Computed values

## an isolated pair of neutral Sr and Zr atoms, lowest electronic state found, relative to the separate atoms
scalar-relativistic Hartree-Fock results
remark: not checked against measurements
E_int at R = 0.7 Å: 761.2 eV
E_int at R = 0.8 Å: 485.2 eV
E_int at R = 0.9 Å: 318.0 eV
E_int at R = 1 Å: 211.8 eV
E_int at R = 1.1 Å: 143.2 eV
E_int at R = 1.2 Å: 96.71 eV

## OH on the clean rutile TiO2(110) surface, not dissociated, surface concentration 0.87E14 cm-2
rev-vdW-DF2//r2SCAN+rVV10 results
remark: not checked against measurements; a self-trapped state could be lower; the gap nearly closes, so it's sensitive to the cell and method; depends on the slab's thickness; a bond of the surface opens
adsorption energy (negative if bound): -1.70 eV

## a free-standing (110) film of 8 cation layers cut from polar orthorhombic (Pca21) HfO2, polar axis c, with 2 H2O taken up on each face per 36 Å² cell
r2SCAN+rVV10 results
remark: not checked against measurements
mean bond length of surface oxygen with 3 cation neighbours: 2.08 Å
average Bader charge on surface O atoms bonded to 3 cations: -1.31 e
average M–OH bond length for surface OH coordinated to 1 cation: 1.98 Å
average net charge from Bader analysis of surface OH coordinated to 1 metal center: -0.67 e
mean metal–ligand bond length of surface OH species attached to 2 metal centres: 2.16 Å
average Bader charge per surface OH group with 2 cation neighbors: -0.69 e

## gas-phase reaction Ru(C2H5)Cp(CO)2 + cyclo[CH2SiH2CH2SiH2] → Ru(CH2SiH2CH2SiH2CH2CH3)Cp(CO)2, second reactant: a molecular model of a carbosilane ring of two Si; surface modeled: a low-k organosilicate
ωB97X-D3(BJ) results
Hirshfeld charge on Ru in the product: 0.34 e
Si Hirshfeld charge (reaction site, product): 0.32 e

## the gas-phase abstraction Mo((CH3)3CN)2(N(CH3)2)2 + H → Mo(CH3C(CH2)(CH3)N)((CH3)3CN)(N(CH3)2)2 + H2
r2SCAN-D4//ωB97X-D3(BJ) results
remark: the same calculation in ωB97M-V missed its lab check on activation energies
activation enthalpy ΔH‡ at 298 K for the doublet pathway from isolated reactants: 8.8 kJ mol⁻¹

## CuAl2 (space group I4/mcm), Ga impurity, rich conditions defined by equilibrium with the elemental solids or by vacancy formation energies falling to zero, other intermetallic or compound phases disregarded
r²SCAN results
remark: this method missed its lab check; this route is in doubt
activation energy for Al-vacancy-mediated diffusion at equilibrium under Cu-rich conditions, referenced to the most stable site: 1.66 eV
equilibrium activation energy for diffusion by the Al vacancy mechanism, relative to its most stable site (Al-rich limit): 1.90 eV

## a-In-Ga-O (cation ratio In:Ga = 1:5), nearest metal to an H on metal at an O vacancy holding one H (charge -1; with two electrons trapped on metals)
HSE06 ΔSCF on r2SCAN geometries results
remark: not checked against measurements; a learned potential made the glass; some sites include a lasting rearrangement of the glass; most sites are probably less stable than at charge +1
dispersion (1 s.d.) of gallium 2p core-level shifts among the 6 such sites occupied by gallium: 0.20 eV

## gaseous CH3N(CH3)CH2CHNCH3, 10 Pa diluted in 100 Pa N2
unimolecular rate theory on r2SCAN-D4//PBE0-D3(BJ) results
remark: the same calculation in ωB97M-V missed its lab check on main-group rates; faster routes may be missing
log10 of the upper-bound overall first-order rate of one-step unimolecular decomposition in s⁻¹ at 100 °C: -12.6
log10 of the upper-bound overall first-order rate of one-step unimolecular decomposition in s⁻¹ at 200 °C: -5.7
log10 of the upper-bound overall first-order rate of one-step unimolecular decomposition in s⁻¹ at 300 °C: -1.2
log10 of the upper-bound overall first-order rate of one-step unimolecular decomposition in s⁻¹ at 400 °C: 1.8
lower bound on decomposition temperature T_dec, defined by a total one-step unimolecular rate of 0.01 s⁻¹: 280 °C

## zircon (ZrSiO4), P on the Zr site
HSE results
nearest-neighbor P-O distance (charge state -3): 1.79 Å
distance of the P atom from the lattice site, charge -3: 0.52 Å

## amorphous In-Ga-Zn-O (In:Ga:Zn = 5:1:6), Zn atom (bonded to 4 O; 3.73 Å from the defect) at an O vacancy holding two H (charge 0; as two H on metals; the missing O was bonded to 3 In; nearest metals In at 2.0 Å, In at 2.4 Å, In at 2.5 Å, In at 2.6 Å and In at 3.1 Å)
LAK on r2SCAN geometries results
remark: such values missed their lab check; a learned potential made the glass; includes a lasting rearrangement of the glass
⁶⁷Zn quadrupolar coupling constant C_Q: 16.3 MHz

## InGaZnO4 in the amorphous state, O atom (neighbours Ga at 1.85 Å (which has 4 O), Ga at 1.86 Å (4 O), Zn at 2.00 Å (4 O); 2.83 Å from the defect) at an O vacancy (charge +2; the missing O was bonded to 1 In and 2 Ga; nearest metals In at 2.1 Å, Ga at 2.6 Å, Ga at 2.7 Å, Ga at 2.8 Å and Zn at 3.0 Å), 1 eV smearing, energy calibration from the experimental ZnO peak position
LAK with a full core hole on r2SCAN geometries results
remark: such values missed their lab check; a learned potential made the glass; includes a lasting rearrangement of the glass
oxygen K-edge photoabsorption onset (defined by σ reaching 0.25 Mb): 532.43 eV
normalized first moment of the O K-edge XAS spectrum over 528–548 eV: 538.53 eV
O K-edge XANES peak energy (peak 1 of 3): 534.5 eV
photon energy of O K-edge absorption peak 2 of 3: 540.5 eV
O K-edge absorption peak energy (3rd of 3 peaks): 545.2 eV

## Mo(110), with half a layer of O in threefold hollows (2×1), band of the symmetric Mo-O stretch of O bonded to three Mo (mixed with the motion of the slab's own bonds; 8 modes per cell), computational cell 1.1 nm² in area
GGA-PBEsol results
remark: not checked against measurements
per-cell infrared absorption intensity for light polarized normal to the surface: 34 km/mol

## amorphous In-Ga-Zn-O (In:Ga:Zn = 2:1:1), Zn atom (neighbours O at 1.96, 2.00, 2.07, 2.14 and 2.15 Å; nearest metal In at 2.96 Å; 2.23 Å from the defect) at an O vacancy (charge +2; the missing O was bonded to 2 In, 1 Ga and 1 Zn; nearest metals Zn at 2.2 Å, Ga at 2.4 Å, In at 2.4 Å, In at 2.6 Å and Zn at 3.5 Å)
HSE06 on r2SCAN geometries results
remark: such values missed their lab check; a learned potential made the glass
⁶⁷Zn quadrupolar coupling constant C_Q: 20.3 MHz
electric field gradient asymmetry parameter: 0.88

## (101)-oriented α-cristobalite SiO2 with a single-silanol surface concentration of 4.9 × 10¹⁴ cm⁻², O atom (in C4H9Cl2HfO; bonded to C and Hf; accepting an H bond from O) of the adsorbed product of the step O-HfCl3* + tBuOH → O-HfCl2(OtBu)* + HCl (earlier: HfCl4 binds at O-H and loses Cl as HCl), at a coverage of 0.61/nm²
PBEsol ΔSCF on r2SCAN+rVV10 geometries results
remark: its lab check passed, but had no case like this; the product may have lower forms
O 1s core-electron binding energy (CEBE) from the adsorbate-free substrate's vacuum level on a scale anchored to one measured line: 537.04 eV
O 1s CLS relative to the substrate component: -0.91 eV

## gas-phase reaction B(NH2)2(NMe2) → B(NH2)2 + NMe2
a collision-limit estimate on CCSD(T)//PBE0-D3(BJ) results
remark: not checked against measurements
common logarithm of an upper bound on the high-pressure-limit rate constant in s⁻¹ at 200 °C: -32.3
common logarithm of an upper bound on the high-pressure-limit rate constant in s⁻¹ at 300 °C: -23.3
common logarithm of an upper bound on the high-pressure-limit rate constant in s⁻¹ at 400 °C: -17.0

## gas-phase reaction Hf(CH3O)3Cp + HOSiH2OSiH2OH → Hf(OSiH2OSiH2OH)(CH3O)3 + CpH, second reactant: a molecular model of a pair of neighbouring silanols; surface modeled: silica
r2SCAN-D4//ωB97X-D3(BJ) results
remark: not checked against measurements; the new group bends back onto the metal, which a surface may not allow
ΔH_rxn at 298 K: -53.7 kJ mol⁻¹

## beta-Ga2O3 (space group C2/m), As on the Ga site, Ga_oct site, charge state +2, n_def = 1 × 10²⁰ cm⁻³, scattering by free carriers not included
r2SCAN + T-matrix and Boltzmann transport results
remark: this method missed its lab check on dopants that give free carriers; the defect's scattering is probably a little low; the longest shear waves are probably too slow
mean phonon-defect scattering rate at 1 THz (force-constant perturbation only): 0.12 ns⁻¹

## [SbCl5]²⁻ in aqueous solution, square pyramidal, singlet
B3LYP-D4/C-PCM with 12 explicit outer waters results
⟨d(Sb–Cl)⟩: 2.644 Å
H-bond count with outer waters (solute as donor): 0.00
number of hydrogen bonds accepted from outer-sphere water molecules: 8

## a free-standing (110) film of 5 cation layers cut from rock salt (Fm-3m) GaN, bare
r2SCAN+rVV10 results
remark: not checked against measurements; it may have no barrier to the lower form; only metastable
layer-resolved ECoN averaged over both slab faces, cation layer 1 from the surface: 3.9
layer-resolved ECoN averaged over both slab faces, cation layer 2 from the surface: 5.7
layer-resolved ECoN averaged over both slab faces, cation layer 3 from the surface: 6.0

## zinc-blende GaSb (space group F-43m), Mg on Ga's site
r2SCAN+rVV10 with HSE06 band edges + a hydrogenic model with r2SCAN's band mass results
remark: an unsure finite-size correction; spin-orbit coupling matters here, and is left out; this method missed its lab check
(0/−1) CTL above the VBM: 0.02 eV
(0/−1) CTL below the CBM: 0.86 eV

## unsupported 6-cation-layer (001) slab cleaved from ferroelectric o-Hf0.5Zr0.5O2 (Pca21), polar axis c, Hf and Zr in alternate planes, 1×2 cell, with 2 × (OH⁻ added on the positive face and H⁺ added on the negative face), doped with 1 La for Hf and 1 interstitial H per 53 Å² cell, dopants in the outermost cation layer at the polarization's positive face
LDA on r2SCAN+rVV10 geometries results
remark: not checked against measurements
dissolution energy of hexagonal La2O3 together with H2O (displaced host cations form monoclinic HfO2): -1.996 eV per La

## gaseous GaH2Cl, name: chlorodihydridogallium
r2SCAN-D4//ωB97X-D3(BJ) results
remark: not checked against measurements
adiabatic ionization energy: 10.46 eV
vertical electron affinity EA_v: 0.37 eV
adiabatic electron affinity Eea: 0.84 eV
vertical detachment energy (VDE) of the anion: 1.79 eV

## Co(CO)3(NO) adsorbed on Co/Si-terminated CoSi(100)
r2SCAN+rVV10//rev-vdW-DF2 results
remark: the same calculation in rev-vdW-DF2 missed its lab check; a pose with a barely broken bond is lower; some starts fell apart, so it may be short-lived; the slab's lower magnetic state isn't used
adsorption energy E_ads (negative = bound): -2.33 eV
energy of formation from Co(s), CH4(g), H2O(g), NH3(g) and H2(g): 7.72 eV

## one iron atom on an unsupported hexagonal BN monolayer with a 21.8° tilt boundary of five- and seven-membered rings, with N-N bonds, at the energy maximum along the penetration reaction coordinate
r2SCAN+rVV10 results
z (mid-plane of the sheet = 0): 1.91 Å
Bader effective charge of Fe, positive for electron loss: 0.45 e
Hirshfeld magnetic moment of Fe: 4.21 μ_B
total magnetisation: 4 μ_B
shortest iron–nitrogen distance: 1.92 Å
distortion energy of the sheet: 1.78 eV